Simulation summary

In the lab, AlB2 (P6/mmm) shows a formation enthalpy of -16 kcal/mol (298 K). hexagonal AlB2 (aluminum diboride) in P6/mmm, no. 191 was studied in SevenNet-0 (machine-learned potential), where its heat of formation equals -0.1 eV per atom.